Simulation summary

Crystal & Case & Theory & Closest molybdenum–oxygen distance, charge state -2 [Å] \\
\hline
zircon-type ZrSiO$_4$ & $\mathrm{Mo_{i}}$ & r²SCAN & 2.14 \\